{"formula": "gas-phase reaction W(CO)3 → W(CO)2 + CO", "xc": "CCSD(T)//PBE0-D3(BJ)", "reaction enthalpy for bond cleavage at 298 K [kJ/mol]": 263.8}
{"formula": "gas-phase reaction SiH2(PH3) → SiH2 + PH3", "xc": "ωB97M-V//PBE0-D3(BJ)", "remark": "not checked against measurements", "reaction enthalpy for bond cleavage at 298 K [kJ/mol]": 95.8, "reaction Gibbs energy, ΔrG, at T = 298 K and p = 1 bar [kJ/mol]": 56, "reaction Gibbs energy, ΔrG, at T = 500 K and p = 1 bar [kJ/mol]": 28, "reaction Gibbs energy, ΔrG, at T = 700 K and p = 1 bar [kJ/mol]": 2}
{"formula": "gas-phase reaction ZrCl2(NH2)2 → ZrCl2(NH2) + NH2", "xc": "PBE0-D3(BJ)", "remark": "not checked against measurements", "reaction enthalpy for bond cleavage at 298 K [kJ/mol]": 403.8, "ΔS of reaction at T = 298 K and p = 1 bar [J/(mol K)]": 153}
{"formula": "the gas-phase reaction BCl2(OEt) → BCl2 + OEt", "xc": "r2SCAN-D4//PBE0-D3(BJ)", "remark": "not checked against measurements", "reaction enthalpy for bond cleavage at 298 K [kJ/mol]": 529.4}
{"formula": "gas-phase reaction InH2(tBu) → InH2 + tBu", "xc": "ωB97M(2)//PBE0-D3(BJ)", "remark": "not checked against measurements", "reaction enthalpy for bond cleavage at 298 K [kJ/mol]": 224.3}
{"formula": "gas-phase reaction TeBr → Te + Br", "xc": "r2SCAN-D4//PBE0-D3(BJ)", "remark": "spin-orbit coupling is treated only roughly", "reaction enthalpy for bond cleavage at 298 K [kJ/mol]": 229.2}
{"formula": "gas-phase reaction GeMe2Cl2 → GeMeCl2 + Me", "xc": "ωB97M(2)//PBE0-D3(BJ)", "reaction enthalpy for bond cleavage at 298 K [kJ/mol]": 340.4}
{"formula": "gas-phase reaction Ti(OH)(OMe)3 → Ti(OMe)3 + OH", "xc": "ωB97M-V//PBE0-D3(BJ)", "remark": "not checked against measurements", "reaction enthalpy for bond cleavage at 298 K [kJ/mol]": 424.2, "reaction Gibbs energy, ΔrG, at T = 298 K and p = 1 bar [kJ/mol]": 372, "reaction Gibbs energy, ΔrG, at T = 500 K and p = 1 bar [kJ/mol]": 336, "reaction Gibbs energy, ΔrG, at T = 700 K and p = 1 bar [kJ/mol]": 300}
{"formula": "the gas-phase reaction BiMe2(NCO) → BiMe2 + NCO", "xc": "r2SCAN-D4//PBE0-D3(BJ)", "remark": "not checked against measurements", "reaction enthalpy for bond cleavage at 298 K [kJ/mol]": 302.0}
{"formula": "gas-phase reaction InCl(NH2)2 → InCl(NH2) + NH2", "xc": "ωB97M(2)//PBE0-D3(BJ)", "remark": "not checked against measurements", "reaction enthalpy for bond cleavage at 298 K [kJ/mol]": 301.6}
{"formula": "gas-phase reaction WCl3(NMe2)3 → WCl3(NMe2)2 + NMe2", "xc": "ωB97M(2)//PBE0-D3(BJ)", "remark": "not checked against measurements", "reaction enthalpy for bond cleavage at 298 K [kJ/mol]": 226.2}
{"formula": "the gas-phase reaction InH2(NMe2) → InH2 + NMe2", "xc": "ωB97M(2)//PBE0-D3(BJ)", "remark": "not checked against measurements", "reaction enthalpy for bond cleavage at 298 K [kJ/mol]": 276.0}
{"formula": "gas-phase reaction ZrMe → Zr + Me", "xc": "ωB97M-V//PBE0-D3(BJ)", "remark": "not checked against measurements; a ground state's spin is unsure; spin-orbit coupling is treated only roughly", "reaction enthalpy for bond cleavage at 298 K [kJ/mol]": 249.6, "reaction Gibbs energy, ΔrG, at T = 298 K and p = 1 bar [kJ/mol]": 218, "reaction Gibbs energy, ΔrG, at T = 500 K and p = 1 bar [kJ/mol]": 196, "reaction Gibbs energy, ΔrG, at T = 700 K and p = 1 bar [kJ/mol]": 174}
{"formula": "gas-phase reaction GeCl2(OH)2 → GeCl2(OH) + OH", "xc": "ωB97M(2)//PBE0-D3(BJ)", "remark": "not checked against measurements", "reaction enthalpy for bond cleavage at 298 K [kJ/mol]": 424.3}
{"formula": "gas-phase reaction Ga(nPr)Cl2 → GaCl2 + nPr", "xc": "ωB97M-V//PBE0-D3(BJ)", "remark": "not checked against measurements", "reaction enthalpy for bond cleavage at 298 K [kJ/mol]": 301.8, "reaction Gibbs energy, ΔrG, at T = 298 K and p = 1 bar [kJ/mol]": 247, "reaction Gibbs energy, ΔrG, at T = 500 K and p = 1 bar [kJ/mol]": 208, "reaction Gibbs energy, ΔrG, at T = 700 K and p = 1 bar [kJ/mol]": 170}
{"formula": "gas-phase reaction VBr2 → VBr + Br", "xc": "PBE0-D3(BJ)", "reaction enthalpy for bond cleavage at 298 K [kJ/mol]": 389.8, "ΔS of reaction at T = 298 K and p = 1 bar [J/(mol K)]": 128}